First-principles data

Calculations on Bi4SSeTe in R3m (1 + 1 superlattice) with rVV10 yield a volume of 32 Å³/atom.
With PBEsol, we obtain for NbNi3Ta in P4mm (1 + 1 superlattice) a volume of 13 Å³/atom.
With MACE-MPA-0 (machine-learned potential), we obtain for CoGaMnTi in F-43m a formation energy per atom of -0.4 eV atom⁻¹.
With rSCAN, we obtain for α-manganese monoselenide in Fm-3m (remark: not the ground state) a net magnetization of 2.5 μB per atom.
Calculations on CoCrFeRu in Pmm2 (2 + 2 superlattice) with r2SCAN (remark: doubtful) yield a formation energy per atom of 0.1 eV atom⁻¹.
With TPSS, we obtain for YPt2Ga2 in P4/nmm an electronic DOS in a window of about ±0.4 eV centered on the Fermi energy of 0.500 states/eV per atom.
Calculations on CaCuLaSe3 in P21/m with HSE06 yield a density of 5.077 g/cm³, an average nearest-neighbor distance ⟨d_NN⟩ of 2.750 Å, an a-axis lattice constant of 8.584 Å, a b of 4.100 Å, a c lattice constant of 9.048 Å and a β angle of the conventional unit cell of 100.0 degrees.
With r²SCAN-L, we obtain for AlB2Cu2 in Cmmm (remark: doubtful: it includes the strain energy of another functional's geometry) a formation energy per atom of 0.2 eV atom⁻¹.